Relaxed structures from a DFT study of these cases:
- an O vacancy with added 2 H near the interface of monoclinic HfO2(001) on amorphous SiO2
- an O vacancy near the interface of monoclinic HfO2(001) on amorphous SiO2

They can include metastable forms and reference structures, such as a clean host or a free molecule. Learned potentials proposed many of the starting structures, and made any amorphous part.

A periodic cell (H2Hf50O177Si39, charge +2), relaxed in r2SCAN:
268
Lattice="11.4649 0 0 0.1224 11.5557 0 0 0 26.6217" pbc="T T T"
O 0.526 4.09 0.046
O 10.495 1.852 0.096
O 2.907 8.649 0.091
O 7.958 8.851 0.092
O 3.453 11.332 0.073
O 1.199 6.738 0.228
O 6.17 4.162 0.277
O 2.797 2.307 0.498
O 9.663 5.327 0.517
O 0.614 9.323 0.51
O 7.473 0.281 0.598
Hf 5.705 11.419 0.625
O 5.494 7.019 0.748
Hf 3.581 6.795 0.941
Hf 10.018 9.036 0.957
Hf 0.794 2.256 1.197
Hf 7.775 4.522 1.209
Hf 4.738 3.204 1.339
Hf 9.143 0.806 1.378
Hf 2.429 10.12 1.528
Hf 0.146 5.597 1.565
O 3.633 4.915 1.747
Hf 6.85 8.021 1.651
O 1.204 0.332 1.762
O 8.332 2.721 1.801
O 5.873 9.759 1.873
O 10.659 7.38 2.003
O 5.498 1.483 2.345
O 7.775 6.199 2.445
O 10.156 10.72 2.401
O 0.938 3.797 2.532
O 3.315 8.385 2.567
O 10.839 1.777 2.736
O 8.638 8.703 2.719
O 6.322 4.064 2.8
O 1.694 6.299 2.823
O 3.872 10.999 2.77
O 3.57 2.882 3.217
O 10.342 5.14 3.228
O 8.155 0.585 3.265
O 1.271 9.765 3.271
O 5.918 7.621 3.482
Hf 0.245 0.031 3.63
Hf 7.173 2.331 3.642
Hf 2.656 4.649 3.665
Hf 9.526 7.003 3.689
Hf 4.867 9.387 3.716
Hf 4.007 1.087 3.992
Hf 10.895 3.384 4.127
Hf 6.351 5.729 4.131
Hf 1.798 7.962 4.102
Hf 8.708 10.342 4.072
O 1.966 0.837 4.392
O 8.89 3.048 4.515
O 4.35 5.447 4.455
O 6.692 10.065 4.455
O 11.253 7.592 4.573
O 5.897 1.355 5.022
O 10.582 10.585 5.048
O 1.339 3.672 5.091
O 8.246 5.968 5.098
O 3.675 8.289 5.148
O 11.182 1.508 5.347
O 4.404 10.762 5.337
O 6.633 3.828 5.357
O 2.089 6.117 5.408
O 8.983 8.434 5.386
O 3.632 2.082 5.898
O 10.534 4.448 5.941
O 1.4 9.003 5.925
O 8.321 11.378 5.913
O 5.991 6.657 6.034
Hf 1.634 1.783 6.249
Hf 8.523 4.108 6.3
Hf 3.962 6.428 6.328
Hf 10.891 8.675 6.324
Hf 6.324 11.014 6.256
Hf 9.942 0.463 6.691
Hf 5.363 2.796 6.661
Hf 0.807 5.109 6.747
Hf 3.139 9.708 6.708
Hf 7.726 7.405 6.754
O 2.132 11.478 7.011
O 4.404 4.587 7.092
O 6.778 9.201 7.118
O 9.075 2.321 7.191
O 11.365 6.911 7.256
O 6.284 1.115 7.65
O 10.918 10.336 7.642
O 1.683 3.411 7.699
O 8.61 5.722 7.735
O 4.033 8.023 7.756
O 7.061 3.684 7.947
O 4.829 10.589 7.916
O 0.135 1.345 7.986
O 2.48 5.984 8.018
O 9.392 8.247 8.085
O 8.845 0.132 8.526
O 4.35 2.502 8.522
O 2.046 9.365 8.525
O 11.161 4.744 8.631
O 6.686 7.106 8.659
Hf 7.958 1.941 8.887
Hf 3.394 4.28 8.891
Hf 5.696 8.876 8.922
Hf 1.125 11.161 8.855
Hf 10.296 6.588 9.05
Hf 4.811 0.664 9.227
Hf 0.206 2.938 9.34
Hf 7.148 5.269 9.326
Hf 2.539 7.606 9.413
Hf 9.383 9.902 9.355
O 2.772 0.377 9.567
O 5.152 5.006 9.802
O 7.406 9.557 9.794
O 9.697 2.373 10.041
O 0.556 7.163 9.979
O 11.238 10.279 10.203
O 6.678 0.9 10.251
O 2.07 3.266 10.256
O 8.989 5.483 10.329
O 4.449 7.81 10.38
O 7.366 3.416 10.48
O 5.12 10.303 10.526
O 0.543 1.127 10.624
O 2.889 5.647 10.579
O 9.77 7.989 10.896
O 4.44 1.661 11.036
O 2.11 8.832 11.117
O 8.97 10.977 11.176
O 11.311 3.977 11.287
Hf 2.494 1.296 11.387
Hf 9.241 3.836 11.484
Hf 4.815 5.996 11.566
O 6.795 6.247 11.552
Hf 7.019 10.514 11.638
Hf 10.568 0.176 11.728
Hf 6.272 2.244 11.819
Hf 0.213 8.268 11.78
Hf 1.66 4.63 11.877
Hf 3.819 9.539 11.914
O 2.778 11.167 12.274
O 5.159 3.952 12.448
O 1.494 6.754 12.539
Hf 8.418 7.173 12.465
O 7.514 8.875 12.533
O 11.315 10.12 12.682
O 2.605 2.948 12.775
O 7.174 0.647 12.879
O 8.004 2.907 12.881
O 4.005 7.712 12.959
O 9.466 5.075 13.057
O 5.286 10.606 13.096
O 3.353 5.326 13.19
O 10.612 7.215 13.374
O 0.365 0.677 13.45
O 4.906 1.778 13.538
Si 4.066 3.275 13.494
Si 2.78 6.812 13.55
Si 8.495 1.461 13.623
O 0.507 4.743 13.771
Si 10.573 5.71 14.046
H 0.327 1.383 14.104
O 1.532 9.304 14.088
Si 4.941 0.225 14.205
Si 0.485 10.654 14.236
O 8.134 6.869 14.427
H 0.925 4.525 14.615
O 3.503 0.082 14.876
O 3.853 3.58 15.026
O 10.526 10.313 14.973
O 2.391 7.098 15.087
O 8.094 1.657 15.228
O 6.002 0.203 15.397
Si 1.821 8.56 15.539
O 10.539 5.372 15.621
O 1.233 11.333 15.599
Si 8.142 7.282 15.984
Si 2.745 11.082 16.105
Si 6.816 1.344 16.213
O 9.193 8.482 16.236
O 0.413 8.504 16.3
Si 10.496 9.396 16.305
O 2.924 9.468 16.284
O 5.886 2.677 16.446
O 6.668 7.7 16.433
Si 4.496 3.522 16.513
O 4.655 5.077 16.894
O 8.608 6.116 17.04
Si 10.101 5.54 17.21
O 3.342 2.855 17.416
O 3.046 0.235 17.468
O 4.437 7.658 17.63
O 10.457 10.322 17.601
O 7.164 0.708 17.654
O 11.223 6.523 17.837
Si 5.95 8.256 17.765
O 6.244 9.838 17.789
O 2.4 6.005 17.999
Si 4.013 6.123 17.964
O 10.114 4.259 18.222
Si 2.899 1.599 18.328
Si 6.999 10.993 18.651
O 1.357 1.712 18.776
Si 1.036 6.311 18.825
Si 10.061 10.529 19.148
O 6.509 7.666 19.176
O 8.442 10.565 19.268
O 4.719 5.716 19.36
O 10.655 0.331 19.628
O 3.917 1.562 19.557
O 1.268 7.646 19.672
Si 10.713 4.226 19.774
O 0.646 5.053 19.761
O 5.955 11.304 19.84
Si 0.337 1.395 20.007
O 10.696 9.316 20.017
Si 5.996 6.421 20.07
O 10.998 2.749 20.31
O 7.238 5.419 20.274
O 1.796 10.052 20.479
Si 4.798 0.715 20.61
Si 0.692 8.854 20.553
O 9.698 4.893 20.835
O 1.221 0.916 21.287
O 5.762 1.737 21.39
Si 8.234 5.001 21.483
O 5.437 6.844 21.536
O 3.831 11.466 21.53
Si 2.235 11.145 21.614
O 5.177 4.203 21.99
O 7.7 3.565 22.071
O 0.547 8.407 22.102
Si 6.196 2.981 22.3
Si 5.009 5.701 22.597
O 8.232 6.162 22.64
O 3.518 5.837 23.133
O 1.79 10.515 23.059
Si 0.778 9.276 23.44
O 6.032 2.418 23.823
O 5.981 5.813 23.889
Si 7.38 6.583 23.969
O 10.827 9.801 23.993
O 7.121 8.152 24.237
O 10.136 0.696 24.316
O 11.197 3.001 24.407
O 1.724 4.622 24.374
O 8.309 10.395 24.479
O 3.52 1.423 24.562
Si 3.221 5.151 24.573
O 1.357 8.333 24.611
O 10.743 5.534 24.745
Si 9.831 10.761 24.797
Si 4.811 2.409 24.855
O 4.165 3.877 24.939
Si 0.327 4.359 25.052
Si 11.084 1.622 25.188
O 8.166 6.023 25.283
Si 7.293 9.401 25.262
O 1.124 1.097 25.668
O 3.454 6.193 25.731
O 5.964 10.197 25.691
Si 9.703 6.233 25.756
Si 2.76 1.101 25.956
O 10.158 7.741 26.005
Si 1.405 8.212 26.205
O 5.232 1.821 26.332
O 9.986 10.783 26.423

A periodic cell (H2Hf50O177Si39, charge +2), relaxed in r2SCAN:
268
Lattice="11.4649 0 0 0.1224 11.5557 0 0 0 26.6217" pbc="T T T"
O 0.52 4.046 0.014
O 10.461 1.804 0.068
O 2.859 8.612 0.071
O 7.911 8.823 0.096
O 3.421 11.287 0.075
O 1.157 6.697 0.196
O 6.082 4.129 0.274
O 2.748 2.258 0.489
O 9.625 5.243 0.53
O 0.56 9.271 0.488
O 7.421 0.229 0.584
Hf 5.65 11.371 0.625
O 5.44 6.971 0.724
Hf 3.528 6.743 0.901
Hf 9.966 8.981 0.943
Hf 0.747 2.196 1.183
Hf 7.704 4.464 1.19
Hf 4.667 3.152 1.348
Hf 9.09 0.758 1.361
Hf 0.097 5.543 1.547
Hf 2.369 10.061 1.521
Hf 6.786 7.972 1.642
O 3.558 4.868 1.734
O 1.154 0.278 1.765
O 8.258 2.659 1.781
O 5.796 9.703 1.861
O 10.599 7.32 1.988
O 5.424 1.414 2.344
O 7.705 6.133 2.425
O 10.087 10.66 2.381
O 0.865 3.734 2.515
O 3.241 8.313 2.546
O 10.772 1.71 2.718
O 8.573 8.637 2.704
O 6.25 3.99 2.793
O 1.614 6.232 2.823
O 3.794 10.923 2.787
O 3.478 2.805 3.205
O 10.283 5.075 3.214
O 1.19 9.691 3.248
O 8.091 0.521 3.252
O 5.846 7.547 3.469
Hf 7.086 2.251 3.638
Hf 0.285 11.512 3.621
Hf 2.567 4.577 3.661
Hf 9.45 6.927 3.668
Hf 4.786 9.309 3.72
Hf 3.921 1.016 3.998
Hf 10.806 3.314 4.111
Hf 6.268 5.652 4.118
Hf 1.722 7.895 4.09
Hf 8.618 10.271 4.06
O 1.884 0.727 4.415
O 6.604 10.005 4.436
O 8.801 2.983 4.491
O 4.268 5.35 4.451
O 11.176 7.514 4.56
O 5.809 1.272 5.024
O 10.495 10.505 5.04
O 1.249 3.586 5.084
O 8.159 5.886 5.078
O 3.587 8.204 5.135
O 11.094 1.425 5.338
O 6.538 3.736 5.368
O 2.005 6.027 5.408
O 8.893 8.348 5.357
O 4.32 10.675 5.356
O 3.537 2.009 5.886
O 10.435 4.354 5.929
O 1.309 8.951 5.905
O 8.226 11.276 5.909
O 5.897 6.546 6.02
Hf 1.541 1.686 6.257
Hf 8.424 4.007 6.298
Hf 3.876 6.303 6.328
Hf 10.801 8.581 6.302
Hf 6.229 10.928 6.265
Hf 9.848 0.379 6.685
Hf 5.258 2.701 6.681
Hf 0.711 5 6.74
Hf 7.631 7.311 6.724
Hf 3.049 9.611 6.713
O 4.291 4.476 7.125
O 6.628 9.081 7.064
O 2.101 11.416 7.086
O 8.934 2.208 7.155
O 11.278 6.814 7.233
O 6.153 1.008 7.671
O 1.582 3.302 7.705
O 8.496 5.624 7.717
O 3.926 7.91 7.729
O 10.824 10.236 7.654
O 0.036 1.228 7.973
O 6.953 3.575 7.98
O 2.37 5.858 8.033
O 9.299 8.148 8.015
O 4.716 10.486 7.966
O 8.745 0.032 8.505
O 4.193 2.365 8.528
O 1.932 9.24 8.511
O 11.056 4.628 8.594
O 6.574 7 8.635
Hf 7.837 1.827 8.89
Hf 3.238 4.141 8.945
Hf 5.581 8.761 8.892
Hf 1.048 11.07 8.887
Hf 10.169 6.455 9.003
Hf 4.659 0.568 9.294
Hf 7.012 5.171 9.338
Hf 9.351 9.789 9.283
Hf 0.081 2.817 9.354
Hf 2.395 7.467 9.372
O 7.351 9.469 9.648
O 2.677 0.155 9.753
O 5.013 4.899 9.79
O 9.546 2.329 9.939
O 0.44 6.997 9.953
O 11.188 10.048 10.224
O 6.553 0.812 10.293
O 1.921 3.101 10.302
O 8.872 5.344 10.295
O 4.289 7.713 10.327
O 0.417 0.909 10.595
O 7.195 3.311 10.568
O 2.75 5.535 10.639
O 5.09 10.152 10.59
O 9.583 7.874 10.782
O 4.275 1.655 11.071
O 1.963 8.786 11.096
O 8.916 10.95 11.118
O 11.133 3.834 11.223
Hf 9.088 3.706 11.446
Hf 7.043 10.391 11.448
Hf 4.684 5.898 11.54
O 6.668 6.159 11.473
Hf 2.309 1.165 11.572
Hf 11.482 8.085 11.741
Hf 3.65 9.348 11.819
Hf 10.728 11.33 11.846
Hf 6.039 2.134 11.875
Hf 1.441 4.53 11.985
Hf 8.287 7.073 12.425
O 7.285 8.768 12.448
O 3.212 11.137 12.428
O 5.081 3.96 12.469
O 1.441 6.779 12.651
O 2.535 2.937 12.819
O 11.012 9.692 12.781
O 6.108 0.105 12.884
O 7.968 2.418 12.889
O 3.969 7.63 12.942
O 0.691 0.534 13.115
O 9.124 4.897 13.067
O 10.401 6.949 13.164
O 3.283 5.266 13.298
Si 3.915 3.467 13.572
O 0.32 4.67 13.596
Si 2.728 6.784 13.625
O 9.311 0.448 13.694
O 4.789 1.941 13.697
Si 10.427 5.454 13.92
H 10.176 2.748 14.069
Si 8.917 2.003 14.171
O 1.76 9.685 14.211
Si 5.323 0.491 14.263
O 8.068 6.974 14.406
Si 1.066 11.182 14.428
H 9.948 11.508 14.395
O 4.401 11.014 14.904
O 3.795 3.647 15.144
O 2.467 7.321 15.123
O 11.113 10.94 15.252
O 6.385 0.697 15.425
O 1.929 0.401 15.451
O 10.239 5.197 15.507
O 9.3 9.005 15.514
Si 1.896 8.773 15.58
O 8.352 2.184 15.679
Si 8.365 7.683 15.818
Si 3.315 11.172 16.118
O 0.42 8.659 16.201
Si 10.609 9.661 16.177
Si 6.958 1.785 16.465
O 6.953 8.019 16.489
O 2.862 9.663 16.535
O 5.987 3.074 16.561
Si 4.531 3.808 16.561
O 4.67 5.399 16.734
Si 10.278 5.714 17.049
O 9.141 6.862 17.002
O 3.715 0.519 17.336
O 0.279 6.316 17.365
O 3.523 3.15 17.629
O 10.254 10.186 17.629
O 4.695 7.909 17.675
Si 6.21 8.491 17.831
O 6.42 10.088 17.814
O 7.114 1.063 17.895
Si 4.262 6.37 17.965
Si 3.177 1.73 18.312
O 10.026 4.634 18.256
O 2.699 6.263 18.261
O 1.601 1.558 18.588
Si 1.174 6.435 18.709
Si 7.026 11.244 18.774
O 5.126 5.803 19.2
Si 10.056 10.681 19.152
O 10.77 0.48 19.327
O 6.744 7.88 19.252
O 1.012 7.867 19.411
O 8.473 10.879 19.396
O 4.004 1.687 19.674
Si 10.777 4.398 19.715
O 0.66 5.299 19.729
Si 0.489 1.469 19.78
O 5.921 11.332 19.939
O 11.234 2.886 19.955
Si 6.247 6.565 20.075
O 10.659 9.585 20.166
O 7.488 5.583 20.334
Si 0.656 8.967 20.51
O 1.833 10.096 20.451
Si 4.808 0.772 20.726
O 9.841 4.802 20.971
O 1.22 0.982 21.155
O 5.833 1.719 21.515
O 5.506 6.871 21.495
Si 8.369 5.022 21.571
Si 2.198 11.213 21.587
O 3.796 11.54 21.597
O 5.221 4.216 21.908
O 0.591 8.41 22.032
O 7.737 3.606 22.11
Si 6.234 3.026 22.347
Si 5.034 5.707 22.525
O 8.336 6.152 22.757
O 1.678 10.585 23.014
O 3.536 5.825 23.058
Si 0.736 9.282 23.391
O 5.987 5.772 23.835
O 6.032 2.515 23.884
O 10.754 9.743 23.931
Si 7.372 6.548 24.016
O 10.117 0.647 24.293
O 1.657 4.713 24.305
O 7.09 8.112 24.26
O 11.243 2.936 24.375
Si 3.181 5.167 24.504
O 8.258 10.369 24.469
O 3.506 1.393 24.556
O 1.324 8.354 24.576
O 10.642 5.436 24.739
Si 9.79 10.715 24.768
Si 4.77 2.417 24.866
O 4.063 3.859 24.903
Si 0.305 4.324 25.023
Si 11.072 1.567 25.168
Si 7.251 9.377 25.267
O 8.08 5.968 25.369
O 1.099 1.021 25.659
O 3.428 6.205 25.665
O 5.913 10.16 25.682
Si 9.644 6.156 25.776
Si 2.736 1.054 25.945
O 10.101 7.667 25.997
Si 1.361 8.177 26.171
O 5.178 1.798 26.337
O 9.949 10.727 26.394

A periodic cell (H2Hf50O177Si39, charge +1, net moment 1 μB), relaxed in r2SCAN:
268
Lattice="11.4649 0 0 0.1224 11.5557 0 0 0 26.6217" pbc="T T T"
O 0.542 4.093 0.044
O 10.493 1.85 0.095
O 2.893 8.656 0.093
O 7.947 8.856 0.111
O 3.451 11.329 0.089
O 1.191 6.742 0.21
O 6.139 4.171 0.285
O 2.783 2.305 0.507
O 9.658 5.304 0.543
O 0.598 9.321 0.518
O 7.459 0.263 0.622
Hf 5.684 11.415 0.667
O 5.478 7.018 0.75
Hf 3.565 6.793 0.932
Hf 10.002 9.032 0.972
Hf 0.783 2.249 1.21
Hf 7.75 4.513 1.218
Hf 9.13 0.804 1.394
Hf 4.721 3.204 1.37
Hf 2.413 10.113 1.548
Hf 0.143 5.598 1.577
O 3.607 4.915 1.743
Hf 6.833 8.01 1.672
O 1.195 0.329 1.777
O 8.303 2.707 1.791
O 5.852 9.744 1.882
O 10.643 7.373 2.003
O 5.479 1.467 2.358
O 10.139 10.709 2.406
O 0.921 3.788 2.537
O 7.758 6.183 2.456
O 3.296 8.371 2.569
O 10.819 1.768 2.736
O 8.622 8.691 2.723
O 6.297 4.048 2.806
O 1.676 6.293 2.829
O 3.86 10.986 2.779
O 3.549 2.872 3.228
O 10.349 5.143 3.244
O 8.154 0.582 3.288
O 1.255 9.758 3.28
O 5.899 7.604 3.494
Hf 0.219 0.021 3.648
Hf 7.149 2.318 3.664
Hf 2.629 4.641 3.685
Hf 9.507 6.991 3.703
Hf 4.841 9.37 3.74
Hf 3.983 1.074 4.017
Hf 10.871 3.373 4.142
Hf 1.779 7.953 4.125
Hf 8.676 10.322 4.093
Hf 6.33 5.71 4.154
O 1.944 0.806 4.411
O 6.661 10.059 4.45
O 8.862 3.077 4.481
O 4.329 5.423 4.464
O 11.233 7.59 4.57
O 5.876 1.335 5.03
O 1.321 3.659 5.098
O 8.229 5.949 5.111
O 10.562 10.567 5.066
O 3.655 8.273 5.162
O 11.156 1.489 5.339
O 6.604 3.802 5.368
O 2.072 6.103 5.413
O 8.954 8.409 5.375
O 4.376 10.747 5.35
O 3.604 2.064 5.904
O 1.374 8.993 5.939
O 8.292 11.302 5.938
O 10.509 4.393 5.968
O 5.969 6.616 6.046
Hf 1.602 1.755 6.274
Hf 8.49 4.075 6.32
Hf 10.857 8.652 6.341
Hf 6.288 10.983 6.285
Hf 3.941 6.394 6.354
Hf 9.913 0.437 6.706
Hf 5.333 2.765 6.689
Hf 3.111 9.692 6.742
Hf 0.785 5.091 6.767
Hf 7.711 7.369 6.774
O 8.944 2.236 7.084
O 4.382 4.558 7.119
O 6.715 9.142 7.094
O 2.13 11.47 7.059
O 11.323 6.882 7.225
O 6.226 1.075 7.652
O 1.669 3.379 7.71
O 10.903 10.299 7.697
O 8.594 5.675 7.76
O 4.008 7.989 7.767
O 4.795 10.553 7.936
O 0.107 1.323 7.959
O 7.024 3.656 7.976
O 2.463 5.954 8.031
O 9.36 8.229 8.04
O 8.851 0.115 8.53
O 4.298 2.456 8.535
O 2.025 9.342 8.544
O 11.191 4.754 8.626
O 6.667 7.047 8.678
Hf 7.911 1.901 8.878
Hf 3.36 4.236 8.929
Hf 5.684 8.829 8.925
Hf 1.076 11.142 8.906
Hf 10.23 6.538 9.04
Hf 4.729 0.631 9.282
Hf 0.191 2.93 9.341
Hf 7.12 5.215 9.404
Hf 2.52 7.582 9.423
Hf 9.409 9.872 9.38
O 2.709 0.297 9.661
O 7.417 9.527 9.727
O 9.649 2.566 9.753
O 5.11 4.919 9.862
O 0.534 7.147 9.921
O 6.61 0.863 10.243
O 2.068 3.217 10.299
O 11.288 10.149 10.328
O 8.954 5.452 10.393
O 4.432 7.75 10.392
O 7.331 3.33 10.536
O 5.14 10.242 10.508
O 0.445 1.077 10.572
O 2.848 5.619 10.603
O 9.716 7.929 10.738
O 4.353 1.611 11.094
O 2.098 8.827 11.14
O 8.941 11.025 11.102
O 11.306 3.966 11.272
Hf 2.349 1.214 11.502
Hf 9.235 3.624 11.539
O 6.714 6.157 11.542
Hf 4.736 5.929 11.62
Hf 7.048 10.449 11.597
Hf 0.142 8.265 11.651
Hf 6.218 2.163 11.845
Hf 10.504 0.206 11.883
Hf 1.633 4.591 11.912
Hf 3.858 9.482 11.9
Hf 8.425 7.026 12.32
O 7.613 8.783 12.411
O 2.951 11.133 12.353
O 5.079 3.827 12.547
O 1.429 6.796 12.521
O 2.546 2.895 12.837
O 10.688 9.81 12.77
O 7.124 0.571 12.888
O 7.937 2.809 12.943
O 3.98 7.705 12.98
O 9.379 4.961 13.055
O 5.416 10.43 13.083
O 0.569 0.645 13.211
O 3.272 5.375 13.241
O 10.535 7.111 13.218
Si 4.021 3.055 13.546
Si 2.694 6.868 13.543
H 10.067 9.583 13.473
Si 8.504 1.348 13.616
O 4.775 1.55 13.624
O 0.476 4.769 13.772
Si 10.49 5.654 13.986
O 1.49 9.791 14.237
Si 5.17 11.549 14.241
O 8.156 6.867 14.344
H 0.684 4.237 14.55
Si 0.794 11.283 14.529
O 3.831 3.49 15.049
O 2.244 7.374 15.015
O 3.91 10.979 15.047
O 8.186 1.599 15.25
O 10.803 10.986 15.2
O 6.122 0.16 15.414
Si 1.575 8.768 15.52
O 8.994 9.089 15.469
O 10.409 5.33 15.57
O 1.553 0.409 15.716
Si 8.246 7.647 15.737
O 11.512 8.583 15.997
Si 10.341 9.716 16.099
Si 6.896 1.334 16.208
Si 2.926 11.092 16.303
O 5.967 2.682 16.383
O 6.788 7.845 16.372
Si 4.589 3.538 16.473
O 2.431 9.569 16.646
O 4.766 5.118 16.758
O 9.071 6.922 16.966
Si 10.259 5.846 17.117
O 3.506 2.935 17.5
O 3.441 0.284 17.569
O 0.2 6.506 17.552
O 4.607 7.676 17.635
O 10.13 10.176 17.598
O 7.189 0.763 17.701
Si 6.115 8.29 17.765
Si 4.234 6.116 17.926
O 6.351 9.873 17.863
O 2.655 5.981 18.152
O 9.998 4.7 18.262
Si 3.073 1.657 18.372
O 1.492 1.653 18.671
Si 7.011 11.078 18.725
Si 1.228 6.35 18.789
O 6.706 7.654 19.149
O 5.035 5.622 19.238
Si 10.016 10.556 19.154
O 10.73 0.347 19.422
O 8.426 10.71 19.45
O 1.304 7.721 19.616
O 3.954 1.73 19.704
Si 10.723 4.369 19.719
O 0.674 5.161 19.733
Si 0.376 1.44 19.835
O 5.891 11.362 19.851
O 11.018 2.812 19.964
Si 6.19 6.408 20.045
O 10.716 9.378 20.02
O 7.437 5.443 20.335
Si 0.723 8.906 20.526
O 1.81 10.119 20.463
Si 4.804 0.782 20.692
O 9.835 4.843 20.984
O 1.168 0.994 21.197
O 5.846 1.704 21.501
O 5.498 6.814 21.464
Si 8.356 4.997 21.588
Si 2.187 11.236 21.595
O 3.789 11.552 21.573
O 5.242 4.192 21.97
O 0.587 8.444 22.074
O 7.765 3.574 22.159
Si 6.257 2.99 22.366
Si 5.05 5.697 22.551
O 8.314 6.169 22.73
O 1.703 10.612 23.033
O 3.554 5.831 23.083
Si 0.752 9.323 23.421
O 6.058 2.471 23.896
O 6.002 5.824 23.856
Si 7.394 6.592 24.015
O 10.774 9.794 23.956
O 10.139 0.696 24.319
O 1.703 4.713 24.349
O 7.122 8.159 24.265
O 11.252 2.986 24.405
Si 3.221 5.187 24.543
O 8.282 10.416 24.495
O 3.527 1.43 24.58
O 1.349 8.402 24.605
O 10.695 5.498 24.757
Si 9.813 10.764 24.797
Si 4.803 2.433 24.89
O 4.129 3.891 24.921
Si 0.333 4.366 25.055
Si 11.096 1.614 25.196
Si 7.278 9.416 25.291
O 8.131 6.019 25.352
O 1.126 1.069 25.673
O 3.467 6.234 25.693
O 5.944 10.202 25.712
Si 9.686 6.215 25.789
Si 2.76 1.096 25.971
O 10.142 7.726 26.011
Si 1.393 8.226 26.201
O 5.215 1.834 26.363
O 9.981 10.775 26.419
